Computed values

When monoclinic intermetallic Ta5Rh (C2/m) is calculated with GGA-PBEsol, the electronic DOS in a window of about ±0.2 eV centered on the Fermi energy is 0.574 states/eV per atom.
When tetragonal titanium telluride TiTe3 (P4/mmm) is calculated with GGA-PBEsol, the calculated band gap is 0.00 eV.